Calculated properties

At the DFT-r2SCAN level, La<sub>6</sub>Cu<sub>6</sub>O<sub>17</sub> (P312) shows a D(E<sub>F</sub>) of 0.14 per eV per atom.
According to DFT-r2SCAN, CuMnCr<sub>4</sub>S<sub>8</sub> (F-43m) has a volume magnetization μ<sub>0M</sub> of 0.75 T and a spin polarization at the Fermi level of 100 %.
At the DFT-r2SCAN level, Ta6NiGa2 (P-62m) shows an ε″ (interband, 3 eV) of 18 and an ε″ (interband, 5 eV) of 12.
According to DFT-r2SCAN, Co<sub>2</sub>CrGe (P4/mmm) has an ε″ (interband, 3 eV) of 24 and an ε″ (interband, 5 eV) of 11.
According to DFT-r2SCAN, ordered Mg<sub>0.5</sub>Zn<sub>0.5</sub>Zr<sub>3</sub> (Pm-3) has a free-carrier plasma frequency of 3.26 eV, a square root of the mean-square Fermi velocity of 2.67 ×10⁵ m/s and an interconnect figure of merit ρλ of 14.9 ×10⁻¹⁶ Ω m².
At the DFT-r2SCAN level, Gd(OH)S (P21/m) shows a ⟨μ<sub>spin</sub>(Gd)⟩ including induced moments of 7 μB.
According to r2SCAN+rVV10, C16H12N8S2 (P-1) has an energy separation between the two highest valence bands of 0.53 eV.
At the DFT-r2SCAN level, Sc<sub>2</sub>Mn<sub>3</sub>RhSi<sub>4</sub> (P-4m2) shows a mean net atomic charge of Sc from Bader analysis of 1.61 e, a mean net atomic charge of Mn from Bader analysis of 0.22 e, a mean net atomic charge of Rh from Bader analysis of -1.22 e and a mean net atomic charge of Si from Bader analysis of -0.66 e.